Computed values

formula	symmetry	system	method	remark	calculated band gap [eV]
Ge2Si2C	#44	(100) surface, d_slab = 5.4 Å	hybrid DFT (HSE06)	-	0.00
ordered In0.6Al0.4As0.8Sb0.2	#44	-	HSEsol+SOC	-	0.70
Ti3Co2	P4/mmm	(110) surface, 8.3 Å film	DFT (r2SCAN)	doubtful	0.00
ordered Mg0.5Zn0.5Ga2Se3Te	#5	-	TASK	-	2.13